{"compound": "ordered Hf0.5Zr1.5Zn", "space_group": "P4mm", "method": "HSE06 hybrid DFT", "electronic density of states near the Fermi level (within about 0.2 eV) [states/eV per atom]": 0.618}
{"compound": "Ca4Mg", "space_group": "I4/m", "method": "PBEsol+D3(BJ)+SOC", "electronic density of states near the Fermi level (within about 0.2 eV) [states/eV per atom]": 1.193}
{"compound": "Fe2NdSi2", "space_group": "I4/mmm", "method": "PBEsol+SOC", "electronic density of states near the Fermi level (within about 0.2 eV) [states/eV per atom]": 1.641, "max. atomic spin moment ms [μB]": 2.866, "max. abs. orbital moment on a single atom [μB]": 2.197}
{"compound": "F2Rb", "space_group": "I4/mmm", "system": "in the unit cell of CsF2", "method": "DFT (PBEsol)", "electronic density of states near the Fermi level (within about 0.2 eV) [states/eV per atom]": 1.082, "mean carrier speed at the Fermi energy [10⁵ m/s]": 1.888}